Simulation summary

Task: estimate the r²SCAN result for Cr2RhIr (P63/mmc).
Answer: enthalpy of formation -0.10 eV/atom

Q: What does r²SCAN+rVV10 give for Cs2GeN2 (C2/m) (no spin)?
A: The atomic volume is 23.4 Å³ per atom.